First-principles data

Crystal & Space group & System & Method & Result \\
\hline
Mg2Pd3O8 & #186 & sheared by +2.25% between the [1-100] and [0001] axes & PBEsol & E(ε) − E(0) 0.775 meV/atom; tangential stress 0.952 GPa \\
Ge7Si & #156 & +1% (0001) biaxial strain & GFN1-xTB (tight binding) & E(ε) − E(0) 2.121 meV/atom; mean biaxial stress (tension positive) 1.382 GPa \\
ZnHfO3 & #161 & +2% (11-20) biaxial strain & SevenNet-l3i5 (machine-learned potential) & E(ε) − E(0) 7.103 meV/atom; mean biaxial stress (tension positive) 4.590 GPa \\
InGaZnO4 & #160 & +2% (0001) biaxial strain, out-of-plane dimension fixed & PBE & E(ε) − E(0) 9.531 meV/atom; mean biaxial stress (tension positive) 6.307 GPa \\
Sr5Si3 & #140 & +1.5% (001) biaxial strain & PBE & E(ε) − E(0) 3.054 meV/atom; mean biaxial stress (tension positive) 0.894 GPa \\
SrB6 & #221 & uniaxial [110] strain of -0.8% & PET-OMAD-S (machine-learned potential) & E(ε) − E(0) 0.538 meV/atom; uniaxial stress (tension positive) -2.013 GPa \\
CSi5N8 & #82 & under uniaxial strain of -1.5% in the [001] direction, other dimensions fixed & PET-OMat-S (machine-learned potential) & E(ε) − E(0) 2.754 meV/atom; uniaxial stress (tension positive) -6.527 GPa \\
WMnCo2P2 & #31 & +3% (100) biaxial strain & MACE-MPA-0 (machine-learned potential) & E(ε) − E(0) 15.01 meV/atom; mean biaxial stress (tension positive) 6.516 GPa \\
fluorite-type CoSi2 & - & -1.5% (110) biaxial strain & PET-MAD-S 1.6 (machine-learned potential) & E(ε) − E(0) 5.500 meV/atom; mean biaxial stress (tension positive) -4.907 GPa \\
GaAl6N7 & R3m & +1.5% biaxial strain in the (0001) plane & PET-OMAD-S+D3(BJ) (machine-learned potential) & E(ε) − E(0) 6.608 meV/atom; mean biaxial stress (tension positive) 6.643 GPa \\
IrCu6Al & #166 & -2% (0001) biaxial strain & MACE-MPA-0 (machine-learned potential) & E(ε) − E(0) 9.917 meV/atom; mean biaxial stress (tension positive) -6.421 GPa \\
1T-HfSe2 & #164 & -4.5% (0001) biaxial strain & rev-vdW-DF2 & E(ε) − E(0) 48.52 meV/atom; mean biaxial stress (tension positive) -7.010 GPa \\
wurtzite InAs & P63mc & -1% biaxial strain in the (0001) plane & PBEsol & E(ε) − E(0) 2.334 meV/atom; mean biaxial stress (tension positive) -1.219 GPa \\
Hf5Al2C3 & #166 & uniaxial [11-20] strain of -2.4% & PET-OMAD-S (machine-learned potential) & E(ε) − E(0) 7.140 meV/atom; uniaxial stress (tension positive) -6.178 GPa \\
GeTa4C4Sn & #156 & sheared by +1.12% between the [11-20] and [1-100] axes & MACE-MPA-0 (machine-learned potential) & E(ε) − E(0) 0.119 meV/atom; tangential stress 0.215 GPa \\
BAs & #194 & uniaxial [11-20] strain of +3% & rev-vdW-DF2 & E(ε) − E(0) 14.89 meV/atom; uniaxial stress (tension positive) 8.526 GPa \\
PdAuSn6Bi2 & #3 & +1.2% (100) biaxial strain & PBEsol & E(ε) − E(0) 1.610 meV/atom; mean biaxial stress (tension positive) 0.953 GPa \\
MoS2 & - & two-dimensional structure, isotropic in-plane strain of +2.4% & PET-OMat-S (machine-learned potential) & E(ε) − E(0) 15.87 meV/atom; average in-plane stress σ_2D (+ tensile, − compressive) 3.479 N/m \\
WMoSe4 & Pmmn & -1% uniaxial strain along [010] & PBE+D3(BJ) & E(ε) − E(0) 0.425 meV/atom; uniaxial stress (tension positive) -0.709 GPa \\
zinc-blende ZnTe & - & +2.4% (001) biaxial strain, out-of-plane dimension fixed & PBEsol & E(ε) − E(0) 10.04 meV/atom; mean biaxial stress (tension positive) 2.390 GPa \\
wurtzite BN & - & +3% (0001) biaxial strain & r²SCAN & E(ε) − E(0) 33.86 meV/atom; mean biaxial stress (tension positive) 28.71 GPa \\
Tl2Ba2CuO6 & #139 & under uniaxial strain of +4.5% in the [110] direction, other dimensions fixed & PET-MAD-S 1.6 (machine-learned potential) & E(ε) − E(0) 12.75 meV/atom; uniaxial stress (tension positive) 5.302 GPa \\
KNbO3 & #221 & +0.75% (001) biaxial strain & AM05 & E(ε) − E(0) 1.658 meV/atom; mean biaxial stress (tension positive) 3.283 GPa \\
Ta6CAsN4 & #6 & uniaxial [100] strain of +2% & MACE-MPA-0 (machine-learned potential) & E(ε) − E(0) 1.632 meV/atom; uniaxial stress (tension positive) 2.020 GPa \\
WMoS4 & - & two-dimensional structure, uniaxial strain of +6% in the sheet plane, transverse to the shortest primitive vector & PBEsol & E(ε) − E(0) 39.15 meV/atom; uniaxial stress (tension positive) 7.039 N/m \\
Ga2Al3As3Sb2 & #160 & +2% (11-20) biaxial strain & SevenNet-l3i5 (machine-learned potential) & E(ε) − E(0) 6.387 meV/atom; mean biaxial stress (tension positive) 1.914 GPa \\
SnGe3 & #156 & +1.5% (11-20) biaxial strain, out-of-plane dimension fixed & SevenNet-l3i5 (machine-learned potential) & E(ε) − E(0) 4.364 meV/atom; mean biaxial stress (tension positive) 1.706 GPa \\
ZrNiSi2 & #31 & uniaxial [001] strain of +3% & PET-OMat-S (machine-learned potential) & E(ε) − E(0) 4.699 meV/atom; uniaxial stress (tension positive) 3.479 GPa \\
HfTiO4 & #119 & +0.5% (110) biaxial strain & LDA & E(ε) − E(0) 0.316 meV/atom; mean biaxial stress (tension positive) 1.006 GPa \\
Hf4AlN3 & #194 & +0.5% (0001) biaxial strain & PET-OMAD-S (machine-learned potential) & E(ε) − E(0) 0.685 meV/atom; mean biaxial stress (tension positive) 1.621 GPa \\
LiCuBr2 & P-4m2 & +1.5% biaxial strain in the (001) plane & PET-MAD-S 1.6+D3(BJ) (machine-learned potential) & E(ε) − E(0) 0.568 meV/atom; mean biaxial stress (tension positive) 0.280 GPa \\
BiSb5Te6 & #156 & uniaxial [11-20] strain of -0.5% & PET-OMAD-S+D3(BJ) (machine-learned potential) & E(ε) − E(0) 0.066 meV/atom; uniaxial stress (tension positive) -0.155 GPa \\